{"compound": "Ba₂Sr₆IrPt", "space_group": "Fm3̄m", "system": "193Ir Mössbauer spectrum", "method": "DFT-r2SCAN", "iridium isomer shift referenced to metallic iridium [mm/s]": 2.47, "iridium quadrupole splitting Δ [mm/s]": 0.00}
{"compound": "Y₅Ir₂In₄", "space_group": "Pbam", "system": "193Ir Mössbauer spectrum", "method": "DFT-r2SCAN", "iridium isomer shift referenced to metallic iridium [mm/s]": 1.63}